Formula & Symmetry & Method & Result \\
\hline
tetragonal CoNbTi$_{2}$ & P4/mmm, no. 123 & r2SCAN meta-GGA & elastic constant (C11) 258 GPa; elastic constant (C12) 76.6 GPa; elastic constant (C13) 133 GPa; elastic constant (C33) 156 GPa; elastic constant (C44) 76.1 GPa; elastic constant (C66) 31.3 GPa \\
Ni6In2N & Fm-3m & r2SCAN meta-GGA & elastic constant (C11) 223 GPa; elastic constant (C12) 153 GPa; elastic constant (C44) 75.8 GPa \\
monoclinic Cu$_{5}$Ge$_{2}$S$_{7}$ & C2, no. 5 & r2SCAN meta-GGA & elastic constant (C44) 50.3 GPa; elastic constant (C55) 31.5 GPa; elastic constant (C66) 50.8 GPa; elastic constant (C15) -13.5 GPa; elastic constant (C25) 0.1 GPa; elastic constant (C35) 12.0 GPa \\
trigonal Zn$_{2}$Pt$_{2}$YBa & P$\bar{3}$m1, no. 164 & r2SCAN meta-GGA & elastic constant (C11) 112 GPa; elastic constant (C12) 78.0 GPa; elastic constant (C13) 53.4 GPa; elastic constant (C33) 78.6 GPa; elastic constant (C44) 18.6 GPa; elastic constant (C14) 3.0 GPa \\